DFT results

Task: estimate the r2SCAN with semicore states result for a Zn atom (bonded to 5 O at 1.99 to 2.20 Å) in amorphous InGaZnO₄ (a-InGaZnO₄) (defect-free, quenched sample 6) (remark: such values missed their lab check; a learned potential made the glass).
Answer: C_Q (e²qQ/h) of ⁶⁷Zn 14.1 MHz